Simulation summary

Task: estimate the DD-PBE0 on HSE06 geometries result for the complex formed by interstitial H and La incorporated on the Hf sublattice in hafnon (hafnium silicate) (net charge +2, spin quantum number 1, approx. C1 local symmetry) (remark: the defect's images may have set the spin's place).
Answer: total net spin on hydrogen atoms 0.00 electrons, total net spin on hafnium atoms -0.04 electrons, total net spin on lanthanum atoms 0.01 electrons, total net spin on oxygen atoms 2.06 electrons and total net spin on silicon atoms -0.02 electrons